First-principles data

rev-vdW-DF2 gives 3L MoSe2/WSe2/MoSe2 (AbA BcB AbA, bottom → top) (stacking sequence read from the bottom up, capital letters denote anions, lattice-matched by strain) (remark: not checked against measurements; sensitive to the choice of valence shells) an interlayer binding energy (per interface) of 22.37 meV/Å².
r2SCAN with HSE06 band edges gives a substitutional Pt impurity at the Li site in ferroelectric lithium metaniobate (dopant-favourable growth limit, (Δμ_Pt, Δμ_Li) = (0, -3.24) eV with respect to the elements) (remark: not checked against measurements) a formation energy with Fermi level in mid gap of 0.47 eV.
G0W0@ωB97X-D3(BJ)//ωB97X-D3(BJ) gives gaseous NHBr2 (name: dibromoamine) (remark: not checked against measurements) a binding energy of occupied level 8 (counted from the highest, with levels of like energy grouped) of 23.0 eV, a binding energy of occupied level 9 (counted from the highest, with levels of like energy grouped) of 25.0 eV and a binding energy of occupied level 10 (counted from the highest, with levels of like energy grouped) of 29.1 eV.
PBEsol on HSE06 geometries predicts that the complex formed by substitutional Sb and substitutional Au in diamond cubic elemental silicon (space group Fd-3m) (charge -1, spin 1/2, about Cs symmetry, nucleus: Sb with 3 Si at 2.53 Å and 1 Au at 2.64 Å, part of the defect, 2.64 Å from the atom with the most spin) has a quadrupole coupling eQVzz/h of ¹²¹Sb of 234 MHz and a net spin on the atom (in its Voronoi cell) of 0.009 electrons.
RPBE on r2SCAN geometries gives Ga diffusing by the vacancy mechanism in titanium monosilicide (TiSi) (space group Pnma) (Si-site substitution plus Si vacancy, b < c < a cell convention, element-rich limits at the elemental phases or spontaneous vacancy onset, ignoring other compounds) (remark: the same calculation in r2SCAN missed its lab check; diffusion in real samples may be far faster) an activation energy of diffusion with equilibrium vacancies (Ti-rich) of 3.81 eV and an activation energy of diffusion with equilibrium vacancies (Si-rich) of 5.29 eV.
CCSD(T)//PBE0-D3(BJ) predicts that the gas-phase reaction cyclo[CH2CH2CHCHCHCHCHCH] → cyclo[CCHCH2CHCHCHCHCH] + H2 (remark: not checked against measurements; a species has a lower, rearranged form) has a reaction enthalpy at 298 K of 117.9 kJ/mol.
HSE06 predicts that a Ti interstitial defect in ordered Ga0.75Al0.25P (space group P-43m) (ordered phase of the alloy) (remark: a lower state may be missing; a charge may not be stable; this method missed its lab check) has a highest stable charge of 3 e.
r²SCAN gives the complex formed by a substitutional S impurity at the N site and a substitutional O impurity at the N site in w-aluminium nitride (charge-state-specific ground-state geometry) (remark: the pair may not be bound; not checked against measurements) a lowest principal value of the elastic dipole (positive if it expands the crystal) (charge +2, Fermi level at the valence band top) of 10.2 eV, a middle principal value of the elastic dipole (positive if it expands the crystal) (charge +2, Fermi level at the valence band top) of 10.3 eV and a highest principal value of the elastic dipole (positive if it expands the crystal) (charge +2, Fermi level at the valence band top) of 24.6 eV.
r2SCAN on HSE06 geometries predicts that the complex formed by a substitutional W impurity at the Hf site and a substitutional Sr impurity at the Hf site in ordered Hf0.5Zr0.5O2 (space group Pc) (polar orthorhombic phase, alternating Hf/Zr (001) layers, charge state +1, S = 1/2, approximately C1 symmetry) (remark: this charge is never the stable one) has a net spin on all the Hf atoms of -0.02 electrons, a net spin on all the O atoms of 1.00 electrons, a net spin on all the Sr atoms of 0.02 electrons, a net spin on all the W atoms of 0.00 electrons and a net spin on all the Zr atoms of -0.01 electrons.
PBEsol on r2SCAN+rVV10 geometries predicts that a ferroelectric o-phase (Pca21) HfO2 (001) layer between two grounded Mo (110) contacts (8 cation planes thick, bcc Mo strained to fit the film, abrupt single-domain model, polarization counted from cubic fluorite, with 1/2 O added and 1/2 H added for each outermost cation at its top interface, polarized away from the top interface) (remark: not checked against measurements) has a shift of the top interface's electron barrier from the stoichiometric interface's of -0.02 eV.
HISS gives the (V_O + N) complex near the interface of an amorphous Al2O3 layer on ZnO(11-20) (0.5 Å from interface 1 on the amorphous Al2O3 side) (remark: one site in one model; a metastable level in HSE06; the glass itself may hold the carrier; the defect moves or rebonds away from this site; includes a wider rearrangement of the stack; the same calculation in HSE06 missed its lab check) a transition level above valence band of ZnO (+4/+3) of 0.28 eV.
r2SCAN molecular dynamics gives the recoil ejection of Cl from the surface of initially bare α-Al2O3(0001), then modified (O replaced by 2 Cl: 2.9 per nm²) (kick along the outward normal to the Cl atom, which has 2 Cl-Al bonds to the surface and lies 0.24 Å below the highest atom, 1.37 nm² cell at 0 K, one trajectory after a recoil of 7.816 eV) (remark: the fragment may still share charge with the slab where its flight was stopped) a rise of the Cl (at 8.36 fs) of 0.53 Å, a rise of the Cl (at 17.72 fs) of 1.07 Å, a rise of the Cl (at 26.6 fs) of 1.51 Å, a rise of the Cl (at 38.8 fs) of 2.04 Å, a rise of the Cl (at 52.81 fs) of 2.58 Å and a rise of the Cl (at 65.7 fs) of 3.02 Å.
HSE06 ΔSCF on r2SCAN+rVV10 geometries gives a Hf atom (in C12H33HfN4; bonded to 4 N, and to 2 O of the surface) of reacted Hf(NEtMe)4 (turned into C12H33HfN4 (with H from the slab, on Ga and O)) on am-InGaZnO4 with a surface OH concentration of 6.9 per nm² (areal coverage of 0.43 per square nanometer) (remark: its lab check passed, but had no case like this; one small patch, and a learned potential made the glass; the surface is metastable, as it has a lower form; its calibration, in a metal, may not carry over; other products may be lower; less sure for a transition metal in a compound) a core-level Hf 4f7/2 binding energy (from the vacuum level of the adsorbate-free surface, calibrated to one measured line) of 20.33 eV.
optB86b-vdW on r2SCAN geometries predicts that a vanadium interstitial defect in ditantalum carbide (Ta2C) (space group P-3m1) (remark: not checked against measurements) has a solution energy (against bulk V) of 5.38 eV.
PBEsol ΔSCF on r2SCAN geometries gives the complex formed by a substitutional Zn impurity at the In site and a substitutional Mg impurity at the In site in bixbyite diindium trioxide (space group Ia-3) (charge 0, on the In site with 6 O at 2.13 to 2.23 Å, atom: Mg with 6 O at 2.04 to 2.12 Å, part of the defect) (remark: such values missed their lab check, which had only other elements; the frozen core may make Mg's shifts 10 to 20% too large) a core-level Mg 2p binding-energy shift (relative to Mg on In's site at charge -1) of 0.34 eV.
r2SCAN on HSE06 geometries predicts that a substitutional Na impurity at the In site in zinc-blende indium monophosphide (charge -1, spin 1/2, about C3v symmetry, nucleus: In with 4 P at 2.55 to 2.56 Å, 6.18 Å from the atom with the most spin, mean of 3 alike) has a net spin on the atom (in its Voronoi cell) of 0.006 electrons.
ωB97M-V//ωB97X-D3(BJ) gives the gas-phase dissociation GaCl2(hfac)⁺ → GaCl2 + hfac⁺ (rearranged) (hfac: hexafluoroacetylacetonato) (remark: not checked against measurements) a dissociation energy at 0 K of 4.24 eV.
DD-PBE0 on HSE06 geometries gives a substitutional Y impurity at the Hf site in hafnium(IV) oxide (HfO2) (space group Pca21) (charge 0, spin 1/2, about C1 symmetry, nucleus: O with 3 Hf at 2.13 to 2.25 Å and 1 O at 2.34 Å, with the most spin) (remark: a lower, rearranged state exists; the defect's images may have set the spin's place; the electron may be partly the host's own) an isotropic ¹⁷O hyperfine coupling a of -49.3 MHz, an axial ¹⁷O hyperfine coupling b (A∥ = a + 2b) of -89.3 MHz, a quadrupole coupling eQVzz/h of ¹⁷O of -8.80 MHz and a net spin on the atom (in its Voronoi cell) of 0.563 electrons.
r²SCAN predicts that an O atom (bonded to 3 In and 1 Zn; 3.26 Å from the defect) at an O vacancy holding one H (charge +1; as H on metal; the missing O was bonded to 2 In and 1 Ga; nearest metals In at 2.1 Å, In at 2.3 Å, Ga at 2.7 Å, Zn at 3.0 Å and Ga at 3.2 Å) in amorphous 2:1:3 indium-gallium-zinc oxide (remark: not checked against measurements; a learned potential made the glass; includes a lasting rearrangement of the glass; without the cell's charged background, about 0.2 eV higher per unit of positive charge; with the core hole its sign may differ) has an initial-state O 1s binding-energy shift (relative to its element's mean in the defect-free film) of 0.00 eV and an initial-state O 1s binding-energy shift (relative to the same atom without the defect) of 0.31 eV.
G0W0@ωB97X-D3(BJ)//ωB97X-D3(BJ) predicts that gaseous GaMe2(dmae) (name: (2-dimethylaminoethoxo)dimethylgallium) has a binding energy of occupied level 1 (counted from the highest, with levels of like energy grouped) of 8.7 eV.
r²SCAN gives an In atom (bonded to 5 O; 3.13 Å from the defect) at an O vacancy (charge 0; the missing O was bonded to 1 In, 1 Ga and 1 Zn; nearest metals Zn at 1.5 Å, Ga at 1.7 Å, In at 2.5 Å, In at 3.1 Å and Ga at 3.4 Å) in amorphous 3:2:1 indium-gallium-zinc oxide (remark: not checked against measurements; a learned potential made the glass; with the core hole its sign may differ) an initial-state In 1s binding-energy shift (relative to its element's mean in the defect-free film) of 0.46 eV and an initial-state In 1s binding-energy shift (relative to the same atom without the defect) of 0.03 eV.
CCSD(T)//ωB97X-D3(BJ) gives the gas-phase ion-pair formation e⁻ + HfCl2(OiPr) → HfCl2⁻ + OiPr⁺ (rearranged) + e⁻ (remark: not checked against measurements) a thermochemical threshold energy at 0 K of 9.71 eV.
PBE0-D3(BJ)//ωB97X-D3(BJ) predicts that gas-phase dissociative attachment (e + Co(CF3)(CO)4 → CF3⁻ + Co(CO)4) (remark: not checked against measurements; the double hybrid and the other functionals disagree) has a thermochemical threshold energy at 0 K of 0.40 eV.
r2SCAN+rVV10 + harmonic transition-state theory on rescaled rev-vdW-DF2 geometries and vibrations predicts that outward diffusion of O at the Si-terminated C49-TiSi2(021) surface (axes a < c < b, 1.2 O atoms/nm², from its most stable site 2.37 to 4.73 Å deep to that up to 2.37 Å deep) (remark: not checked against measurements; the real surface would probably be partly covered by its own adatoms) has a log10 of the rate constant in s⁻¹ (200 °C) of 8.2, a log10 of the rate constant in s⁻¹ (300 °C) of 9.0 and a log10 of the rate constant in s⁻¹ (400 °C) of 9.6.